Simulation summary

CoH(PF3)4* → Co(PF3)4* + H* on Si-terminated CoSi2(111) with 16.1 Si/nm² preadsorbed, surface cell area 1.49 nm² by rev-vdW-DF2 (remark: this method missed its lab check on clean surfaces' barriers; no saddle, and the path may rise further) => energy of the proposed path's top above the adsorbed reactant 0.26 eV, energy of the proposed path's top relative to the gas-phase reactant -0.26 eV
freestanding HfO2 membrane with (101) faces and 6 cation layers, derived from the tetragonal P42/nmc polymorph, 3.6 × 3.6 × 5.2 Å indexing cell, 2 H2O per face, 2 Hf replaced by Al and 1 missing O per 45 Å² cell, dopants in the middle layers by LDA on r2SCAN+rVV10 geometries (remark: not checked against measurements; sensitive to the arrangement of H; its sign can depend on which middle layer the dopants took) => change on doping in the vacuum-level step (face with the higher vacuum level before doping minus face with the lower vacuum level before doping) -0.87 eV
F-43m BAs host with tin incorporated at 1.56% of the boron lattice positions (5.7×10²⁰ cm⁻³), neutral dopants on a regular lattice, r2SCAN cell of the dopant-free crystal, SOC off by TASK on r2SCAN geometries (remark: not checked against measurements) => Fermi level above the conduction band edge 0.165 eV
HfSiO4 (space group I4_1/amd), complex formed by phosphorus incorporated on the silicon sublattice and titanium incorporated on the hafnium sublattice, charge -2, spin 1/2, about C1 symmetry, nucleus: Hf with 8 O at 2.10 to 2.30 Å, 3.65 Å from the atom with the most spin by DFT-HSE06 => net spin on the atom (in its Voronoi cell) 0.003 electrons, net d spin on the atom (in its PAW sphere) 0.003 electrons